Simulation summary

substitutional S on the site of a threefold N with three Ga neighbours, near an interface of Si<sub>3</sub>N<sub>4</sub> on polar GaN, Si<sub>3</sub>N<sub>4</sub>/GaN interface 2, nitrogen-polar (000-1) orientation of the GaN, 1.0 Å into the GaN; HSE06 (remark: one site in one model; a metastable level; the carrier is trapped on other atoms nearby; this method missed its lab check); E(+1/0) − E<sub>V</sub>, with E<sub>V</sub> of GaN 0.86 eV